Calculated properties

Within r²SCAN, inverse perovskite Ce$_{3}$InN is found to have a density ρ of 7.33 g cm⁻³, a ΔE vs. competing phases of -82 meV atom⁻¹, a cohesive energy of the solid of 4.83 eV per atom and a N(E$_{F}$) of 0.85 per eV per atom.